Relaxed structures from a DFT study of an O vacancy holding one H in amorphous In-Sn-Zn oxide (In:Sn:Zn = 4:1:1)

They can include metastable forms and reference structures, such as a clean host or a free molecule. Learned potentials proposed many of the starting structures, and made any amorphous part.

A periodic cell (HIn40O89Sn10Zn10, charge +1), relaxed in r2SCAN:
150
Lattice="12.444 0 0 0 12.444 0 0 0 12.444" pbc="T T T"
O 10.322 8.763 0.228
In 3.711 11.394 0.253
O 6.016 7.392 0.447
In 0.401 1.859 0.475
O 0.641 6.78 0.742
In 11.619 10.534 0.706
O 3.564 9.415 0.843
In 7.061 3.213 0.908
O 11.5 0.193 0.953
O 7.316 10.464 0.991
In 1.619 4.96 1.135
In 4.837 5.7 1.098
O 9.966 5.737 1.098
In 7.991 6.413 1.133
Zn 10.546 3.93 1.367
In 2.033 8.141 1.437
In 5.59 9.201 1.448
Zn 8.912 9.478 1.537
H 8.789 3.395 1.626
In 3.95 1.887 1.665
O 12.438 3.568 1.693
O 0.762 9.834 1.787
O 1.916 1.188 1.862
O 3.553 3.973 1.867
O 5.037 11.493 1.914
In 6.947 12.421 1.887
O 8.945 0.716 1.974
O 6.026 1.887 2.052
O 6.712 4.991 2.096
O 3.567 6.889 2.228
O 7.843 8.068 2.343
O 10.333 10.429 2.496
Zn 10.68 12.419 2.82
Zn 8.813 2.344 3.004
O 1.387 5.265 3.272
O 10.479 3.105 3.604
O 5.439 9.179 3.579
O 2.661 11.153 3.608
O 3.999 1.032 3.745
O 1.644 8.157 3.687
O 0.087 12.013 3.72
Sn 1.963 0.63 3.773
In 12.407 3.801 3.804
Sn 1.013 10.065 3.794
In 3.164 4.292 3.971
Zn 10.249 9.27 4.046
In 4.732 11.217 4.009
O 6.741 12.334 4.108
O 5.699 6.552 4.183
In 3.79 7.579 4.194
Sn 7.099 8.015 4.292
O 5.104 3.717 4.434
O 1.69 2.65 4.462
O 7.71 2.973 4.502
Sn 6.776 4.857 4.503
O 8.308 6.263 4.464
O 8.334 9.54 4.512
O 9.943 0.535 4.624
Zn 0.627 6.696 4.718
In 5.781 1.776 4.759
O 11.216 7.842 4.886
In 8.509 11.534 5.035
O 11.852 5.165 5.274
O 3.1 5.888 5.287
In 9.958 2.418 5.583
O 3.524 9.08 5.598
O 10.435 10.595 5.641
In 10.035 6.174 5.656
O 1.57 0.229 5.766
O 0.601 10.02 5.763
In 11.83 12.169 5.828
O 4.789 11.555 6.122
O 11.958 1.96 6.158
O 6.483 8.215 6.298
O 3.459 1.877 6.644
Sn 1.484 2.188 6.574
O 9.664 4.209 6.6
O 6.879 4.978 6.586
Zn 5.021 9.506 6.646
O 1.099 6.993 6.744
In 11.226 9.027 6.752
O 6.192 1.81 6.872
In 2.001 8.838 6.982
O 7.995 11.393 7.038
O 9.451 7.883 7.076
O 1.284 4.056 7.17
Sn 2.568 5.668 7.24
In 3.053 12.201 7.222
Zn 11.711 4.332 7.251
O 8.997 1.586 7.372
In 7.826 3.343 7.518
O 4.293 4.725 7.556
In 5.697 6.399 7.677
In 7.848 9.228 7.715
In 6.159 12.272 7.712
O 11.239 12.16 7.894
O 11.165 6.032 8.011
O 3.678 7.309 7.974
In 4.583 2.783 8.132
O 1.515 0.987 8.337
O 0.115 8.995 8.33
O 5.899 10.154 8.267
O 2.645 10.363 8.288
Sn 9.292 12.306 8.475
In 9.321 6.563 8.835
O 7.385 7.419 8.789
O 4.363 0.195 8.907
O 9.492 10.236 8.87
O 11.806 3.165 9.08
O 8.658 4.572 9.247
In 0.08 7.002 9.241
In 12.028 1.057 9.273
O 6.418 2.984 9.295
O 1.816 5.648 9.252
O 7.465 12.337 9.542
In 4.351 10.389 9.701
O 3.193 2.95 9.791
O 5.522 5.856 9.833
In 1.129 10.013 9.949
O 9.984 1.08 10.062
In 1.013 3.938 10.155
In 3.291 6.936 10.244
O 10.553 7.649 10.232
In 2.765 0.933 10.333
Zn 7.237 1.618 10.473
In 10.209 3.631 10.477
Sn 6.926 4.594 10.527
O 1.474 8.046 10.503
O 4.612 8.484 10.455
Sn 9.986 9.54 10.717
In 6.495 7.68 10.773
O 2.609 11.233 10.844
O 11.709 5.224 10.871
O 7.888 9.275 10.868
O 0.755 1.179 10.971
O 11.852 10.395 11.03
Zn 3.702 3.87 11.416
O 7.903 6.127 11.447
O 5.405 10.991 11.407
Sn 7.36 11.152 11.431
O 8.124 3.18 11.457
O 9.4 11.236 11.745
O 3.306 5.735 12.01
O 1.738 3.486 12.053
O 5.581 4.056 12.073
O 7.423 0.636 12.179
O 3.805 1.001 12.218
In 9.705 0.818 12.305
O 10.75 2.656 12.268
In 11.215 6.794 12.262

A periodic cell (HIn40O89Sn10Zn10, charge +1), relaxed in HSE06:
150
Lattice="12.444 0 0 0 12.444 0 0 0 12.444" pbc="T T T"
O 10.321 8.819 0.229
In 3.756 11.354 0.232
O 6.004 7.4 0.443
In 0.383 1.807 0.464
O 0.682 6.786 0.642
In 11.631 10.542 0.718
Zn 10.725 4.164 0.839
In 7.045 3.251 0.941
O 3.583 9.4 0.867
O 11.48 0.167 0.995
O 7.323 10.482 0.986
In 1.619 4.936 1.093
In 4.817 5.705 1.068
O 9.966 5.879 1.172
In 7.963 6.421 1.158
In 2.044 8.128 1.445
In 5.618 9.2 1.47
Zn 8.902 9.489 1.541
H 8.78 3.487 1.578
O 12.409 3.571 1.619
In 3.915 1.891 1.663
O 0.761 9.811 1.788
In 6.943 0.004 1.885
O 1.871 1.252 1.913
O 3.514 3.973 1.853
O 5.058 11.479 1.915
O 8.924 0.765 2.016
O 5.992 1.896 2.014
O 6.663 5.031 2.12
O 3.561 6.869 2.234
O 7.79 8.092 2.345
O 10.329 10.436 2.495
Zn 10.662 12.428 2.864
Zn 8.89 2.488 2.961
O 1.348 5.25 3.2
O 5.435 9.187 3.593
O 2.669 11.182 3.62
O 3.987 1.053 3.741
In 12.357 3.824 3.727
O 1.65 8.171 3.684
O 0.101 12.007 3.744
Sn 1.952 0.656 3.802
O 10.521 3.004 3.763
Sn 1.036 10.089 3.771
In 3.102 4.287 3.965
Zn 10.238 9.284 4.04
In 4.741 11.245 3.995
O 6.738 12.351 4.104
In 3.772 7.557 4.194
O 5.665 6.575 4.265
Sn 7.078 8.032 4.301
O 7.659 3.025 4.435
O 5.044 3.746 4.428
O 8.262 6.274 4.431
O 1.633 2.666 4.483
Sn 6.728 4.869 4.484
O 8.326 9.542 4.523
O 9.96 0.491 4.695
In 5.789 1.812 4.718
Zn 0.663 6.677 4.681
O 11.203 7.835 4.854
In 8.494 11.532 5.042
O 11.858 5.21 5.248
O 2.897 5.909 5.27
In 9.999 6.16 5.555
O 3.549 9.017 5.62
In 9.999 2.375 5.668
O 0.61 9.997 5.717
O 10.44 10.579 5.653
O 1.569 0.234 5.785
In 11.832 12.153 5.856
O 4.788 11.524 6.105
O 11.965 1.924 6.279
O 6.546 8.216 6.318
Sn 1.479 2.189 6.612
O 9.688 4.245 6.595
O 6.869 4.972 6.562
Zn 5.062 9.499 6.626
O 3.442 1.873 6.653
In 11.232 9.013 6.698
O 6.188 1.794 6.831
O 1.084 7.037 6.927
In 2.005 8.892 6.951
O 8.018 11.403 7.042
O 1.279 4.071 7.149
O 9.562 7.761 7.114
Zn 11.73 4.374 7.211
In 3.075 12.216 7.222
Sn 2.57 5.65 7.272
O 8.978 1.617 7.397
In 7.819 3.368 7.503
O 4.294 4.707 7.495
In 5.72 6.371 7.692
In 7.886 9.188 7.747
In 6.171 12.254 7.686
O 11.225 12.175 7.926
O 3.712 7.248 7.984
In 4.621 2.776 8.096
O 0.083 9.155 8.29
O 5.943 10.133 8.252
O 2.662 10.368 8.261
O 1.534 0.982 8.364
O 11.283 5.847 8.36
Sn 9.287 12.314 8.48
O 7.46 7.383 8.806
O 4.398 0.121 8.88
In 9.4 6.513 8.895
O 9.478 10.226 8.87
O 11.794 3.132 9.146
In 0.2 7.173 9.053
O 8.639 4.553 9.248
In 12.062 1.046 9.307
O 6.455 2.983 9.265
O 1.812 5.63 9.312
O 7.47 12.321 9.537
In 4.386 10.385 9.669
O 3.421 2.83 9.803
O 5.554 5.838 9.812
In 1.146 10.094 9.934
O 9.965 1.099 10.042
In 3.317 6.959 10.225
In 2.774 0.938 10.35
In 0.711 4.18 10.295
O 10.627 7.672 10.255
In 10.074 3.408 10.397
O 1.537 8.114 10.373
O 4.664 8.474 10.412
Zn 7.183 1.587 10.478
Sn 6.924 4.573 10.532
Sn 10.011 9.553 10.706
In 6.529 7.662 10.773
O 2.669 11.219 10.817
O 7.919 9.258 10.887
O 0.762 1.003 11.025
O 11.877 10.373 11.046
Zn 3.679 3.918 11.318
O 11.425 5 11.27
O 5.43 10.974 11.385
Sn 7.374 11.13 11.425
O 8.081 3.142 11.462
O 7.881 6.094 11.48
O 9.406 11.249 11.697
O 1.692 3.494 11.964
O 3.309 5.744 11.979
O 5.588 4.085 12.084
O 7.424 0.598 12.182
O 10.734 2.533 12.218
O 3.753 0.948 12.27
In 11.197 6.892 12.266
In 9.665 0.776 12.377

A periodic cell (HIn40O89Sn10Zn10, charge -1), relaxed in r2SCAN:
150
Lattice="12.444 0 0 0 12.444 0 0 0 12.444" pbc="T T T"
In 11.226 6.927 0.012
O 10.284 8.8 0.266
In 3.728 11.429 0.25
O 5.875 7.319 0.402
In 0.347 1.791 0.484
In 11.568 10.634 0.638
O 3.57 9.433 0.736
In 4.579 5.678 0.931
O 11.371 0.256 0.98
O 7.306 10.478 0.987
In 3.675 2.362 1.051
In 6.801 3.235 1.063
O 9.886 5.747 1.068
O 0.503 6.864 1.127
Zn 10.469 3.925 1.177
In 1.462 4.991 1.202
In 7.872 6.378 1.25
In 2.025 8.214 1.305
In 5.575 9.19 1.399
H 8.767 3.537 1.642
O 0.768 9.927 1.65
O 12.284 3.597 1.733
Zn 8.875 9.569 1.651
O 1.965 1.197 1.842
In 6.865 0.017 1.867
O 5.025 11.424 1.91
O 8.874 0.828 2.013
O 3.351 4.162 2.035
O 5.74 1.849 2.091
O 3.528 6.983 2.141
O 6.559 5.014 2.173
O 7.677 8.124 2.219
O 10.398 10.489 2.476
Zn 10.614 0.059 2.863
Zn 8.828 2.521 2.986
O 1.259 5.267 3.386
O 5.398 9.223 3.533
O 1.63 8.217 3.605
O 2.616 11.144 3.606
Sn 0.966 10.091 3.671
O 0.061 12 3.697
Sn 1.985 0.647 3.764
O 10.504 2.824 3.836
In 12.296 3.785 3.827
O 3.965 0.869 4.016
Zn 10.3 9.294 4.004
In 4.699 11.242 4.016
In 3.017 4.253 4.102
In 3.754 7.636 4.11
O 8.362 9.671 4.087
O 6.765 12.338 4.089
O 8.219 6.298 4.227
O 5.662 6.691 4.228
Sn 7.078 8.133 4.207
O 7.586 3.07 4.368
Sn 6.609 4.925 4.427
O 1.541 2.594 4.482
O 4.974 3.742 4.48
In 5.754 1.811 4.554
Zn 0.568 6.729 4.577
O 11.176 7.748 4.683
O 10.059 0.388 4.835
In 8.485 11.485 5.036
O 11.722 5.191 5.272
O 3.171 5.956 5.256
In 9.858 6.059 5.423
O 3.562 9.112 5.561
O 0.59 9.963 5.695
O 1.384 0.264 5.809
In 9.974 2.326 5.799
O 10.369 10.326 5.757
In 11.808 11.876 5.858
O 6.748 8.566 6.156
O 4.795 11.506 6.15
O 6.767 5.056 6.471
O 3.352 1.839 6.578
O 9.466 4.247 6.551
O 1.041 7.043 6.576
In 11.405 8.716 6.635
Zn 5.08 9.477 6.619
O 6.165 1.813 6.734
Sn 1.402 2.194 6.666
O 11.871 2.413 6.691
O 1.423 4.165 6.892
In 2.063 8.819 6.942
O 9.602 7.626 6.981
O 8.039 11.436 7.048
Zn 11.869 4.435 7.116
In 3.03 12.175 7.144
Sn 2.611 5.751 7.175
O 8.902 1.632 7.491
In 7.637 3.366 7.458
O 4.253 4.673 7.636
In 6.183 12.292 7.668
In 7.872 9.289 7.791
In 5.708 6.21 7.895
O 3.74 7.368 7.859
O 11.261 12.251 7.87
In 4.545 2.656 7.997
O 2.6 10.363 8.245
O 5.922 10.176 8.259
O 1.579 0.927 8.388
O 0.138 8.846 8.366
Sn 9.322 12.327 8.523
O 11.233 5.546 8.564
In 9.304 6.471 8.653
O 7.336 7.452 8.746
O 4.37 0.209 8.822
O 9.486 10.209 8.883
O 7.996 4.848 8.954
O 1.891 5.792 9.151
O 6.22 2.835 9.316
In 12.13 1.064 9.396
O 0.239 3.125 9.507
In 0.101 6.976 9.502
O 7.474 12.314 9.559
In 4.38 10.434 9.669
O 3.427 2.952 9.85
In 1.139 10.044 9.938
O 5.222 5.89 9.994
O 10.112 0.961 10.075
O 10.451 7.549 10.241
In 2.763 0.93 10.299
In 3.309 7.044 10.253
In 11.142 4.037 10.397
O 4.669 8.538 10.398
Zn 5.071 4.025 10.494
In 1.849 4.192 10.53
Zn 6.872 1.529 10.55
O 1.5 8.134 10.674
Sn 9.948 9.473 10.724
Sn 8.588 4.474 10.81
In 6.465 7.541 10.768
O 2.679 11.19 10.791
O 7.87 9.19 10.879
O 11.822 10.302 10.989
O 0.806 0.766 11.129
O 12.331 5.531 11.236
O 5.422 10.999 11.392
Sn 7.373 11.086 11.431
O 7.82 6.08 11.613
O 7.804 2.934 11.704
O 9.411 11.217 11.739
O 2.919 5.742 11.935
O 3.922 0.939 12.057
O 7.376 0.538 12.192
In 9.612 0.904 12.235
O 10.833 2.663 12.162
O 1.821 3.242 12.372
O 5.114 3.823 12.409

A periodic cell (HIn40O89Sn10Zn10, charge -1), relaxed in HSE06:
150
Lattice="12.444 0 0 0 12.444 0 0 0 12.444" pbc="T T T"
In 11.229 6.926 0.038
O 10.295 8.787 0.246
In 3.768 11.406 0.222
O 5.874 7.327 0.399
In 0.342 1.79 0.48
In 11.594 10.6 0.64
O 3.583 9.434 0.754
In 4.559 5.692 0.915
O 11.394 0.222 0.967
In 3.654 2.372 1.05
O 7.289 10.474 0.962
In 6.777 3.264 1.075
O 9.869 5.747 1.056
O 0.535 6.873 1.105
Zn 10.449 3.917 1.171
In 1.443 4.985 1.2
In 7.86 6.391 1.233
In 2.047 8.217 1.364
In 5.578 9.177 1.426
H 8.738 3.504 1.644
Zn 8.867 9.581 1.639
O 12.264 3.604 1.735
O 0.779 9.916 1.679
In 6.878 0.026 1.853
O 1.934 1.255 1.881
O 5.043 11.432 1.898
O 8.888 0.796 2.024
O 3.327 4.172 2.024
O 5.745 1.843 2.058
O 6.565 5.039 2.168
O 3.565 6.999 2.163
O 7.684 8.119 2.228
O 10.418 10.458 2.457
Zn 10.625 0.019 2.861
Zn 8.835 2.482 3.019
O 1.248 5.262 3.384
O 5.412 9.24 3.546
O 1.651 8.229 3.618
O 2.631 11.17 3.627
Sn 1.001 10.103 3.687
O 0.075 11.986 3.712
Sn 1.988 0.664 3.779
In 12.292 3.781 3.824
O 10.513 2.809 3.862
O 3.966 0.894 4.01
Zn 10.296 9.289 4.011
In 4.718 11.279 3.994
In 3.009 4.253 4.087
In 3.768 7.616 4.139
O 8.364 9.696 4.059
O 6.767 12.357 4.081
Sn 7.093 8.15 4.213
O 7.552 3.089 4.338
O 8.213 6.311 4.267
O 5.681 6.713 4.265
O 4.97 3.759 4.448
Sn 6.606 4.938 4.437
O 1.536 2.603 4.499
In 5.752 1.832 4.552
Zn 0.566 6.724 4.586
O 11.181 7.742 4.692
O 10.059 0.371 4.849
In 8.475 11.486 5.041
O 11.714 5.175 5.274
O 3.173 5.929 5.26
In 9.859 6.042 5.434
O 3.557 9.072 5.584
O 0.592 9.955 5.687
O 1.378 0.271 5.811
In 10.007 2.312 5.827
O 10.372 10.316 5.761
In 11.807 11.857 5.858
O 6.79 8.641 6.139
O 4.78 11.513 6.133
O 9.436 4.223 6.517
O 6.736 5.039 6.481
O 3.343 1.829 6.597
O 1.07 7.023 6.583
In 11.39 8.71 6.631
Zn 5.095 9.503 6.582
O 6.159 1.811 6.727
Sn 1.403 2.191 6.672
O 11.883 2.424 6.724
O 1.439 4.152 6.918
In 2.053 8.808 6.944
O 9.625 7.587 6.976
O 8.03 11.451 7.046
Zn 11.898 4.448 7.127
In 3.023 12.175 7.143
Sn 2.622 5.736 7.182
O 8.901 1.636 7.495
In 7.64 3.37 7.454
O 4.245 4.653 7.661
In 6.172 12.299 7.656
In 7.841 9.311 7.827
In 5.699 6.18 7.921
O 3.751 7.33 7.873
O 11.25 12.268 7.855
In 4.543 2.645 8.002
O 5.907 10.196 8.249
O 2.59 10.358 8.23
O 0.128 8.834 8.344
O 1.567 0.93 8.389
Sn 9.32 12.331 8.513
O 11.228 5.54 8.576
In 9.307 6.488 8.663
O 7.323 7.454 8.733
O 4.359 0.202 8.808
O 9.471 10.22 8.882
O 8.037 4.848 8.954
O 1.887 5.773 9.157
O 6.22 2.838 9.295
In 12.123 1.078 9.39
O 0.219 3.132 9.542
In 0.097 6.967 9.496
O 7.482 12.318 9.547
In 4.373 10.426 9.655
O 3.427 2.927 9.861
In 1.139 10.027 9.924
O 5.235 5.886 10.008
O 10.119 0.932 10.071
In 3.312 7.034 10.24
O 10.443 7.569 10.21
In 2.751 0.911 10.297
In 11.135 4.055 10.421
O 4.664 8.536 10.389
Zn 6.927 1.544 10.527
Zn 5.078 4.01 10.503
In 1.858 4.175 10.519
O 1.511 8.124 10.611
Sn 9.95 9.472 10.715
Sn 8.583 4.499 10.821
In 6.46 7.554 10.763
O 2.679 11.174 10.776
O 7.865 9.206 10.853
O 11.833 10.276 10.991
O 0.799 0.78 11.118
O 12.298 5.561 11.242
O 5.434 11.044 11.343
Sn 7.38 11.093 11.418
O 7.839 6.123 11.597
O 7.725 3.002 11.693
O 9.413 11.192 11.735
O 2.922 5.747 11.923
O 3.847 0.925 12.085
O 7.433 0.542 12.179
In 9.649 0.859 12.239
O 10.816 2.641 12.168
O 1.79 3.26 12.368
O 5.083 3.833 12.427

A periodic cell (In40O90Sn10Zn10), relaxed in r2SCAN:
150
Lattice="12.444 0 0 0 12.444 0 0 0 12.444" pbc="T T T"
O 10.361 8.85 0.203
In 3.724 11.413 0.243
In 0.405 1.865 0.439
O 5.909 7.434 0.41
O 0.735 6.809 0.648
In 11.587 10.612 0.712
In 7.027 3.186 0.89
O 3.56 9.451 0.852
O 11.465 0.258 0.966
O 7.361 10.472 1.024
Zn 10.62 4.093 1.062
In 1.636 4.971 1.095
In 4.832 5.734 1.067
O 10.238 5.992 1.152
In 8.173 6.109 1.337
In 2.045 8.175 1.428
In 5.608 9.215 1.416
O 12.422 3.602 1.614
Zn 8.916 9.38 1.557
In 3.942 1.882 1.661
O 8.791 3.886 1.657
O 1.903 1.183 1.846
O 0.729 9.844 1.765
O 3.513 3.957 1.85
O 5.061 11.514 1.896
In 6.987 12.442 1.91
O 8.93 0.871 1.973
O 6.01 1.891 2.089
O 6.51 4.997 2.19
O 3.531 6.871 2.222
O 7.814 7.946 2.276
O 10.297 10.478 2.487
Zn 10.645 0.097 2.852
Zn 8.881 2.542 3.033
O 1.354 5.265 3.234
O 5.441 9.176 3.548
O 2.653 11.149 3.574
O 3.979 1.023 3.738
O 10.667 2.713 3.713
In 12.366 3.806 3.716
O 1.629 8.165 3.668
O 0.074 12.008 3.72
Sn 1.94 0.626 3.762
Sn 0.999 10.073 3.765
In 3.12 4.273 3.947
Zn 10.291 9.276 4.006
In 4.725 11.214 3.981
O 6.741 12.309 4.109
In 3.768 7.58 4.173
Sn 7.094 7.996 4.247
O 5.656 6.578 4.299
O 8.288 6.217 4.378
O 8.344 9.514 4.369
O 1.638 2.634 4.453
O 7.679 2.994 4.535
O 5.036 3.698 4.488
Sn 6.703 4.846 4.456
O 9.953 0.408 4.723
In 5.791 1.769 4.718
Zn 0.618 6.673 4.684
O 11.206 7.798 4.836
In 8.493 11.453 5.031
O 11.816 5.143 5.224
O 3.037 5.885 5.245
In 9.99 6.133 5.604
O 3.531 9.083 5.578
In 10.005 2.306 5.658
O 0.602 10.002 5.739
O 10.424 10.491 5.666
O 1.578 0.203 5.756
In 11.83 12.079 5.852
O 4.793 11.545 6.098
O 11.958 1.864 6.332
O 6.54 8.256 6.281
O 3.452 1.866 6.636
Sn 1.478 2.164 6.569
O 9.67 4.168 6.574
O 6.891 5.014 6.561
Zn 5.042 9.499 6.615
O 1.093 6.994 6.729
In 11.25 8.922 6.718
O 6.182 1.8 6.843
O 9.434 7.837 7.035
In 2.016 8.835 6.965
O 7.996 11.377 7.036
O 1.293 4.054 7.121
Zn 11.725 4.33 7.198
Sn 2.579 5.663 7.207
In 3.066 12.187 7.207
O 8.967 1.576 7.403
In 7.799 3.348 7.458
O 4.304 4.729 7.529
In 5.718 6.402 7.687
In 7.851 9.221 7.74
In 6.164 12.268 7.691
O 3.694 7.305 7.93
O 11.233 12.096 7.92
O 11.182 6.028 7.973
In 4.584 2.786 8.105
O 5.898 10.155 8.248
O 1.539 0.951 8.338
O 0.124 8.989 8.305
O 2.651 10.354 8.275
Sn 9.288 12.292 8.484
In 9.349 6.569 8.807
O 7.413 7.422 8.831
O 4.378 0.179 8.896
O 9.467 10.224 8.872
O 11.844 3.158 9.034
In 12.04 1.041 9.244
O 8.659 4.597 9.225
O 1.848 5.646 9.219
In 0.109 6.991 9.197
O 6.418 2.99 9.254
O 7.457 12.319 9.541
In 4.37 10.374 9.696
O 3.195 2.939 9.76
O 5.56 5.842 9.827
In 1.131 10.024 9.929
O 9.991 1.101 10.024
In 1.014 3.957 10.134
In 3.315 6.935 10.229
O 10.571 7.692 10.194
In 2.766 0.922 10.307
Zn 7.217 1.597 10.438
In 10.208 3.6 10.359
O 4.658 8.457 10.387
Sn 6.945 4.567 10.534
O 1.491 8.05 10.461
Sn 9.996 9.582 10.716
O 11.734 5.26 10.802
In 6.54 7.644 10.844
O 2.635 11.221 10.828
O 7.909 9.275 10.906
O 0.762 1.124 10.957
O 11.868 10.438 11.012
O 8.129 3.101 11.392
Zn 3.71 3.837 11.397
O 5.418 10.952 11.422
Sn 7.371 11.15 11.464
O 7.871 6.027 11.603
O 9.408 11.309 11.704
O 1.743 3.475 12.016
O 3.316 5.708 11.971
O 10.831 2.672 12.12
O 5.574 4.018 12.051
O 7.386 0.638 12.19
O 3.811 1.015 12.199
In 11.322 6.919 12.167
In 9.674 0.905 12.303

A periodic cell (HIn40O89Sn10Zn10, charge +1), relaxed in r2SCAN:
150
Lattice="12.444 0 0 0 12.444 0 0 0 12.444" pbc="T T T"
O 10.303 8.734 0.247
In 3.713 11.382 0.279
In 0.428 1.831 0.462
O 6.026 7.342 0.46
In 7.259 2.793 0.668
O 0.671 6.765 0.726
In 11.622 10.508 0.736
O 3.566 9.388 0.846
O 11.516 0.178 0.951
O 7.309 10.457 1.003
In 1.613 4.921 1.106
In 4.823 5.662 1.074
O 9.982 5.688 1.068
In 8.032 6.408 1.108
Zn 10.557 3.883 1.377
In 2.05 8.109 1.483
In 5.582 9.163 1.478
Zn 8.896 9.465 1.586
In 3.955 1.877 1.667
O 0.025 3.524 1.685
O 1.936 1.155 1.849
O 0.76 9.796 1.81
O 3.575 3.97 1.863
O 5.035 11.447 1.944
O 8.929 0.762 1.966
In 6.951 12.374 1.969
O 5.994 1.837 2.077
H 6.98 4.277 2.221
O 3.635 6.892 2.261
O 6.671 5.195 2.357
O 7.815 8.029 2.352
O 10.333 10.44 2.493
Zn 10.648 0.009 2.8
Zn 8.686 2.584 2.802
O 1.383 5.251 3.225
O 10.41 3.161 3.451
O 5.435 9.166 3.606
O 2.649 11.141 3.622
O 1.655 8.148 3.714
O 0.08 12.016 3.702
Sn 1.958 0.625 3.77
O 3.989 1.018 3.77
In 12.389 3.792 3.789
Sn 0.999 10.058 3.811
In 3.157 4.309 3.962
In 4.713 11.21 4.038
Zn 10.272 9.281 4.054
In 3.79 7.589 4.236
O 6.731 12.327 4.153
Sn 7.108 8.041 4.339
O 1.697 2.662 4.438
O 5.671 6.595 4.439
O 8.341 9.584 4.401
O 7.711 3.031 4.515
O 5.099 3.759 4.487
O 9.959 0.54 4.619
O 8.3 6.302 4.578
In 5.78 1.798 4.731
Sn 6.759 4.912 4.714
Zn 0.68 6.665 4.743
O 11.236 7.871 4.922
In 8.514 11.54 5.043
O 11.87 5.17 5.252
O 2.955 5.91 5.278
In 9.871 2.446 5.461
O 3.513 9.088 5.635
O 10.425 10.617 5.63
In 10.08 6.21 5.706
O 1.539 0.252 5.764
O 0.595 10.034 5.774
In 11.802 12.226 5.787
O 11.931 2.062 6.059
O 4.762 11.554 6.143
O 6.534 8.321 6.329
Sn 1.468 2.212 6.547
O 3.445 1.888 6.632
O 9.667 4.193 6.553
O 6.902 4.998 6.735
Zn 5.015 9.52 6.673
O 1.078 7.009 6.849
In 11.21 9.091 6.781
O 6.198 1.812 6.857
In 1.978 8.867 7.004
O 7.995 11.389 7.042
O 9.453 7.927 7.107
O 1.275 4.061 7.204
Zn 11.679 4.27 7.232
In 3.028 12.221 7.229
Sn 2.564 5.674 7.262
O 9.015 1.574 7.359
O 4.298 4.743 7.518
In 7.876 3.33 7.56
In 5.682 6.43 7.746
In 6.148 12.276 7.699
In 7.842 9.259 7.777
O 11.263 12.169 7.848
O 11.139 6.005 7.977
O 3.691 7.316 7.993
In 4.589 2.798 8.097
O 1.508 1.024 8.321
O 5.886 10.177 8.3
O 2.63 10.384 8.308
O 0.096 9.034 8.352
Sn 9.319 12.288 8.449
In 9.316 6.598 8.834
O 7.362 7.437 8.816
O 4.355 0.202 8.909
O 9.522 10.235 8.882
O 11.814 3.146 9.084
O 8.672 4.624 9.213
In 0.089 6.995 9.174
In 12.041 1.035 9.273
O 6.407 3.003 9.271
O 1.841 5.643 9.268
O 7.479 12.293 9.531
In 4.34 10.395 9.718
O 3.225 2.949 9.784
O 5.518 5.842 9.881
In 1.12 10.012 9.98
O 10.023 0.987 10.051
In 1.057 3.912 10.123
O 10.565 7.65 10.229
In 2.79 0.928 10.338
Zn 7.315 1.593 10.319
In 3.28 6.944 10.266
In 10.254 3.686 10.467
Sn 6.957 4.592 10.521
O 1.459 8.033 10.483
O 4.609 8.485 10.479
Sn 9.98 9.532 10.742
In 6.491 7.679 10.798
O 11.75 5.232 10.851
O 7.879 9.284 10.867
O 2.612 11.221 10.869
O 0.776 1.136 10.966
O 11.841 10.386 11.064
O 8.24 3.121 11.234
Zn 3.775 3.833 11.413
O 7.933 6.123 11.441
O 5.403 11.006 11.421
Sn 7.35 11.164 11.45
O 9.374 11.226 11.777
O 1.766 3.452 12.03
O 3.328 5.69 11.998
O 5.698 4.003 12.13
O 7.418 0.708 12.152
O 3.823 0.991 12.216
In 11.242 6.786 12.248
In 9.761 0.793 12.278
O 10.764 2.649 12.257
